Computed values

| Formula | Symmetry | Case | Theory | Remark | Result |
|---|---|---|---|---|---|
| kesterite-type CZGeS | - | Zn-site Fe, in the growth environment that most promotes this defect | r2SCAN with HSE06 band edges | - | formation energy with Fermi level in mid gap -0.03 eV |
| Nb₃MnS₆ | P6₃22 | (101̄0) surface, terminated by a half layer of Nb₂S₄ over MnNb₂S₄ | r2SCAN | - | surface energy 1.39 J/m² |
| TaTi₃N₄ | Pm3̄m | (210) surface, terminated by Ti₂N₂ over TiTaN₂ | r2SCAN | - | work function 2.98 eV |
| double perovskite YBa₂SbO₆ | - | Sb-site W | r2SCAN with HSE06 band edges | further charges may be stable | zero phonon line (hole capture at charge 0) 3.96 eV; relaxation energy (hole capture at charge 0) 0.97 eV; mean phonon energy (hole capture at charge 0) 86 meV; lower bound on the Huang Rhys factor (hole capture at charge 0) 11.3; classical barrier to nonradiative capture (hole capture at charge 0) 2.30 eV; emission peak if radiative (hole capture at charge 0) 2.99 eV |
| Cu₃AgO₂ | R3̄m | O-site N, in the growth environment that most promotes this defect | r2SCAN with HSE06 band edges | further charges may be stable | formation energy with Fermi level at valence band top (charge -1) 3.36 eV |
| PbFCl-type zirconium oxide sulfide | - | (100) surface, terminated by ZrOS over ZrOS | r2SCAN | - | tensile surface stress averaged over directions 2.7 N/m |
| Sr7Zr(BO3)6 | R-3 | B vacancy | HSE06 | - | transition level above valence band (-1/-3) 3.37 eV; transition level below conduction band (-1/-3) 2.50 eV |
| 2H-moly disulfide | P6₃/mmc | Mo-site Nb adjacent to S-site O | HSE06 | shallow levels aren't counted | only stable charge -1 e |
| Sn₂Ni₂₁P₆ | Fm3̄m | - | r2SCAN | - | nearest neighbours (Ni–P) 2.14 Å; nearest neighbours (Ni–Ni) 2.36 Å; nearest neighbours (Ni–Sn) 2.55 Å |
| ZrTeS2 | P21/m | - | HSE06 | - | computed layer band gap 0.79 eV |
| MnOHCl | Pnma | (100) surface, terminated by Cl (out of OHCl) over Mn, OH (out of OHCl), OHCl, Mn, Mn, OHCl and OHCl | r2SCAN+U+rVV10 | - | moment within spheres of topmost atoms (Mn) 4.21 μB |
| beryllium telluride (BeTe) | F4̄3m | Be self-interstitial | r2SCAN with HSE06 band edges | - | unpaired electrons (charge +2) 0.00; unpaired electrons (charge +1) 1; unpaired electrons (charge 0) 0.00; unpaired electrons (charge -2) 0.00 |
| Ga₃Ti₂Zr₃ | P6₃/mcm | dilute S impurity | r2SCAN | it replaces Ga | heat of solution at saturation 0.11 eV; change of volume -7.9 Å³ per solute atom |
| hafnon (hafnium(IV) silicate) | - | Si-site B adjacent to Hf-site Ti | PBE0 | - | binding energy (positive if they attract) (B_Si(0) + Ti_Hf(0) → B_Si–Ti_Hf(0)) 0.23 eV; binding energy (positive if they attract) (B_Si(-1) + Ti_Hf(0) → B_Si–Ti_Hf(-1)) 0.21 eV; binding energy (positive if they attract) (B_Si(-1) + Ti_Hf(-1) → B_Si–Ti_Hf(-2)) -0.33 eV; binding energy (positive if they attract) (B_Si(-1) + Ti_Hf(-2) → B_Si–Ti_Hf(-3)) -0.43 eV |
| benitoite-type BaSi₄O₉ | - | Si self-interstitial, in the growth environment that most promotes this defect | r2SCAN with HSE06 band edges | - | formation energy with Fermi level at valence band top (charge +4) -5.51 eV; formation energy with Fermi level at valence band top (charge +3) -3.51 eV; formation energy with Fermi level at valence band top (charge +2) -2.06 eV; formation energy with Fermi level at valence band top (charge +1) 0.90 eV; formation energy with Fermi level at valence band top (charge 0) 5.47 eV; formation energy with Fermi level at valence band top (charge -1) 10.46 eV |
| Sr3ScRhO6 | R-3c | neutral Sr vacancy, Sr-rich | r2SCAN | - | defect formation energy 6.67 eV |
| wurtzite gallium mononitride | - | N-site P adjacent to the Ga vacancy | r2SCAN | P_N–v_Ga can rearrange into a lower defect | transition level above valence band (-1/-2) 1.79 eV; transition level above valence band (-2/-3) 2.47 eV |
| calcium magnesium disilicate (CaMgSi₂O₆) | C2/c | Mg-site Mn | r2SCAN with HSE06 band edges | further charges may be stable; Its formation energy is below zero at every Fermi level, so either the crystal takes up this defect in bulk, or a competing phase that would limit it isn't listed | zero phonon line (electron capture at charge +1) 3.98 eV; relaxation energy (electron capture at charge +1) 1.44 eV; mean phonon energy (electron capture at charge +1) 77 meV; lower bound on the Huang Rhys factor (electron capture at charge +1) 18.6; classical barrier to nonradiative capture (electron capture at charge +1) 1.12 eV; emission peak if radiative (electron capture at charge +1) 2.54 eV |
| NaP₁₅ | P1̄ | P-site S, Wyck. 2i, x/a = 0.11, y/b = 0.91, z/c = 0.35 | r2SCAN+rVV10 with HSE06 band edges | - | emission width at 300 K (hole capture at charge 0) 0.45 eV |
| KTlO2 | R-3m | Tl vacancy | r2SCAN with HSE06 band edges | - | unpaired electrons (charge +2) 1; unpaired electrons (charge +1) 0.00; unpaired electrons (charge -3) 0.00 |
| Ag2GaBSe4 | I-4 | (101) surface, ending in Ag over Se and Ag, from the bulk band edges | r2SCAN | - | electron affinity 3.88 eV |
| BaY4Si5O17 | P21/m | K on Ba's site | r2SCAN with HSE06 band edges | further charges may be stable | emission width at 300 K (electron capture at charge 0) 0.80 eV |
| ZnNiCa₂ | R3m | - | r2SCAN+rVV10 | - | exfoliation energy 50.5 meV/Å²; exfoliation energy 184 meV/atom; layer states at Fermi level 0.49 per eV per atom; layer work function 3.05 eV; layer thickness between outermost nuclei 3.65 Å |
| epsilon-indium(II) selenide | P6̄m2 | Se vacancy, 2i site at (2/3, 1/3, 0.16) | r2SCAN+rVV10 with HSE06 band edges | - | unpaired electrons (charge 0) 0.00; unpaired electrons (charge -1) 1 |